We ran transition-state theory on rev-vdW-DF2//r2SCAN+rVV10 on the reaction O-H* + RuCpEt(CO)2 → O-Ru(C5H5)(CO)2* + C2H6 (RuCpEt(CO)2 = dicarbonyl(cyclopentadienyl)(ethyl)ruthenium) at a full inhibitor layer of acetic acid (bound by AcOH + OH* → C2H3O2* + H2O; 3.4 per nm²) on amorphous SiO₂ surface with an OH density of 4.1 nm⁻² (1.45 nm² cell, gas at 10 Pa) (remark: not checked against measurements; a higher saddle may lie on the way; a spectator ligand has slipped on or left its metal; an unconfirmed saddle; one patch of a glass that a learned potential made; the slab has a lower form; with estimated vibrations) and found that its log10 of the forward rate constant from the adsorbed state (s⁻¹) at 250 °C is -18.1.

We ran transition-state theory on ωB97M-V//r2SCAN+rVV10 on the reaction O-[C3H9Si]* + HfCp(OMe)3 → O-Hf(C5H5)(OMe)2* + [C3H9Si]OMe (HfCp(OMe)3 = (cyclopentadienyl)trimethoxohafnium) at a full inhibitor layer of (dimethylamino)trimethylsilane (bound by SiMe3(NMe2) + H* → SiC3H9* + C2H7N; 2.5 per nm²) on amorphous HfO2 with 6.7 OH per nm² (1.19 nm² cell, gas at 10 Pa) (remark: not checked against measurements; from a constrained structure, not a true saddle; one patch of a glass that a learned potential made; with estimated vibrations) and found that its log10 of the forward rate constant from the adsorbed state (s⁻¹) at 250 °C is -3.1.

We ran transition-state theory on rev-vdW-DF2//r2SCAN+rVV10 on the reaction [C6H13S]* + Ru(tmm)(CO)3 → [C6H13S]Ru(tmm)(CO)2* + CO (Ru(tmm)(CO)3 = tricarbonyl(trimethylenemethane)ruthenium) at a full inhibitor layer of hexanethiol (bound by HexSH → C6H13S* + ½ H2; 6.1 per nm²) on bare (111) face of copper (1.48 nm² cell, gas at 10 Pa) (remark: not checked against measurements; a structure isn't fully relaxed; from a constrained structure, not a true saddle; its electronic state is in doubt; with estimated vibrations) and found that its log10 of the forward rate constant from the adsorbed state (s⁻¹) at 250 °C is -79.4.

We ran transition-state theory on rev-vdW-DF2//r2SCAN+rVV10 on the reaction HfCl4 → HfCl3* + Cl* at a full inhibitor layer of pentanenitrile (bound by BuCN → C5H8N* + ½ H2; 2.7 per nm²) on bare W(110) (1.48 nm² cell, gas at 10 Pa) (remark: not checked against measurements; from a constrained structure, not a true saddle; the top may be a constrained point on the way into the layer; with estimated vibrations) and found that its log10 of the forward rate constant from the adsorbed state (s⁻¹) at 250 °C is 8.2 and its lg(k_rev/s⁻¹), T = 250 °C is 6.4.

When the reaction Mo(CO)6 → Mo(CO)5* + CO* at a full inhibitor layer of C6H6 (bound by C6H6 → C6H5* + ½ H2; 2.6 per nm²) on bare (110) face of molybdenum (1.54 nm² cell, gas at 10 Pa) is calculated with transition-state theory on rev-vdW-DF2//r2SCAN+rVV10 (remark: not checked against measurements; from a constrained structure, not a true saddle; the inhibitors move aside, over an unknown barrier; the rate leaves out the wait in a deeper state, so may be far too fast; the top is only an upper limit; the top may be a constrained point on the way into the layer; with estimated vibrations), the log10 of the forward rate constant from the adsorbed state (s⁻¹) at 250 °C is 2.5.

When the reaction Ru(C6H6)(chd) → Ru(C6H6)* + chd (Ru(C6H6)(chd) = (benzene)(1,3-cyclohexadiene)ruthenium) on β-Si₃N₄(0001) with 6.0 × 10¹⁴ cm⁻² OH and 6.0 × 10¹⁴ cm⁻² NH (1.50 nm² cell, gas at 10 Pa) is calculated with transition-state theory on optB88-vdW//r2SCAN+rVV10 (remark: r2SCAN+rVV10 missed its lab check on sticking probabilities; a higher saddle may lie on the way; a lower path may exist; a structure isn't fully relaxed; the saddle covers only part of the step; the saddle may be that of another motion; the slab has a lower form; with estimated vibrations), the log10 of the forward rate constant from the adsorbed state (s⁻¹) at 250 °C is -21.1.

When the reaction HfCl4 → HfCl3* + Cl* at a full inhibitor layer of acetone (bound by acetone → C3H5O* + ½ H2; 4.4 per nm²), less one molecule per cell, on bare (0001) face of ruthenium (1.57 nm² cell, gas at 10 Pa) is calculated with transition-state theory on optB88-vdW//r2SCAN+rVV10 (remark: not checked against measurements; from a constrained structure, not a true saddle; the inhibitors move aside, over an unknown barrier; with estimated vibrations), the log10 of the forward rate constant from the adsorbed state (s⁻¹) at 250 °C is 11.0, the lg(k_rev/s⁻¹), T = 250 °C is 11.3 and the log10 of the forward rate per site in s⁻¹ at 250 °C, ignoring the reverse reaction is 4.1.

We ran transition-state theory on optB88-vdW//r2SCAN+rVV10 on the reaction Hf(NMe2)4 → Hf(NMe2)3* + NMe2* (Hf(NMe2)4 = tetrakis(dimethylamido)hafnium) at a full inhibitor layer of aniline (bound by aniline → C6H6N* + ½ H2; 2.0 per nm²), less one molecule per cell, on bare Co(0001) (1.47 nm² cell, gas at 10 Pa) (remark: not checked against measurements; from a constrained structure, not a true saddle; the top may be a constrained point on the way into the layer; with estimated vibrations) and found that its log10 of the forward rate constant from the adsorbed state (s⁻¹) at 250 °C is 10.5 and its lg(k_rev/s⁻¹), T = 250 °C is 8.9.